Calculated properties

When Nb3MnIr4 in Pmma is calculated with DFT (r2SCAN), the mean atoms-in-molecules (AIM) charge on Nb is 1.31 e, the mean atoms-in-molecules (AIM) charge on Mn is 0.76 e and the mean atoms-in-molecules (AIM) charge on Ir is -1.17 e.

When Mg16CrAl12 in R3m is calculated with DFT (r2SCAN), the mean atoms-in-molecules (AIM) charge on Mg is 1.39 e, the mean atoms-in-molecules (AIM) charge on Cr is -0.21 e and the mean atoms-in-molecules (AIM) charge on Al is -1.83 e.

We ran DFT (r2SCAN) on MoZn5Al8 in I-4m2 and found that its mean atoms-in-molecules (AIM) charge on Mo is -3.21 e, its mean atoms-in-molecules (AIM) charge on Zn is -0.50 e and its mean atoms-in-molecules (AIM) charge on Al is 0.72 e.

We ran DFT (r2SCAN) on MgZr3Pd12 in P4/mmm and found that its mean atoms-in-molecules (AIM) charge on Mg is 1.60 e, its mean atoms-in-molecules (AIM) charge on Zr is 1.81 e and its mean atoms-in-molecules (AIM) charge on Pd is -0.59 e.

When ilmenite-type MgSnO3 in R-3 is calculated with DFT (r2SCAN), the mean atoms-in-molecules (AIM) charge on Mg is 1.76 e, the mean atoms-in-molecules (AIM) charge on Sn is 2.53 e and the mean atoms-in-molecules (AIM) charge on O is -1.43 e.

When MnFeB in Pnma is calculated with DFT (r2SCAN), the mean atoms-in-molecules (AIM) charge on Mn is 0.70 e, the mean atoms-in-molecules (AIM) charge on Fe is 0.13 e and the mean atoms-in-molecules (AIM) charge on B is -0.83 e.

When Au3SiBi in Pmn21 is calculated with DFT (r2SCAN), the mean atoms-in-molecules (AIM) charge on Au is -0.53 e, the mean atoms-in-molecules (AIM) charge on Si is 0.87 e and the mean atoms-in-molecules (AIM) charge on Bi is 0.72 e.

When SrCoSbO5 in C2/c is calculated with r2SCAN+U, the mean atoms-in-molecules (AIM) charge on Sr is 1.66 e, the mean atoms-in-molecules (AIM) charge on Co is 1.66 e, the mean atoms-in-molecules (AIM) charge on Sb is 3.10 e and the mean atoms-in-molecules (AIM) charge on O is -1.28 e.

When Mg2NiSn in P63/mmc is calculated with DFT (r2SCAN), the mean atoms-in-molecules (AIM) charge on Mg is 1.49 e, the mean atoms-in-molecules (AIM) charge on Ni is -2.02 e and the mean atoms-in-molecules (AIM) charge on Sn is -0.97 e.

We ran DFT (r2SCAN) on Ti2PdCu in I4/mmm and found that its mean atoms-in-molecules (AIM) charge on Ti is 1.14 e, its mean atoms-in-molecules (AIM) charge on Pd is -1.46 e and its mean atoms-in-molecules (AIM) charge on Cu is -0.82 e.

We ran r2SCAN+rVV10 on TlSnS3 in P-1 and found that its mean atoms-in-molecules (AIM) charge on Tl is 0.66 e, its mean atoms-in-molecules (AIM) charge on Sn is 1.63 e and its mean atoms-in-molecules (AIM) charge on S is -0.76 e.

When NiIr3Si2 in Pmc2_1 is calculated with DFT (r2SCAN), the mean atoms-in-molecules (AIM) charge on Ni is 0.13 e, the mean atoms-in-molecules (AIM) charge on Ir is -1.04 e and the mean atoms-in-molecules (AIM) charge on Si is 1.49 e.

We ran r2SCAN+U on Ac2AgNiO6 in P2_1/c and found that its mean atoms-in-molecules (AIM) charge on Ag is 1.16 e, its mean atoms-in-molecules (AIM) charge on Ni is 1.41 e, its mean atoms-in-molecules (AIM) charge on Ac is 2.29 e and its mean atoms-in-molecules (AIM) charge on O is -1.19 e.

We ran DFT (r2SCAN) on CaLaCu in Cmcm and found that its mean atoms-in-molecules (AIM) charge on Ca is 0.81 e, its mean atoms-in-molecules (AIM) charge on La is 0.47 e and its mean atoms-in-molecules (AIM) charge on Cu is -1.28 e.

When C6H18ClN3O7S in P31c is calculated with r2SCAN+rVV10, the mean atoms-in-molecules (AIM) charge on C is 0.43 e, the mean atoms-in-molecules (AIM) charge on H is 0.38 e, the mean atoms-in-molecules (AIM) charge on O is -1.32 e, the mean atoms-in-molecules (AIM) charge on N is -1.17 e, the mean atoms-in-molecules (AIM) charge on S is 4.05 e and the mean atoms-in-molecules (AIM) charge on Cl is -0.75 e.

We ran DFT (r2SCAN) on SrTiSn3 in P6_3/mmc and found that its mean atoms-in-molecules (AIM) charge on Sr is 1.37 e, its mean atoms-in-molecules (AIM) charge on Ti is 1.08 e and its mean atoms-in-molecules (AIM) charge on Sn is -0.82 e.